Q: What does optB88-vdW//rev-vdW-DF2 give for IrO(acac)* dissociation to Ir(acac)* + O* on the (100) surface of iridium (acac: acetylacetonate) (remark: the same calculation in rev-vdW-DF2 missed its lab check)?
A: The transition-state energy relative to the adsorbed reactant is 0.68 eV.

Q: What does RPBE//rev-vdW-DF2 give for the reaction HCOOH* → HCO* + OH* on Ru(0001) precovered with 1.9 (MeCp) per nm² (1.59 nm² cell)?
A: The transition-state energy relative to the adsorbed reactant is 0.52 eV.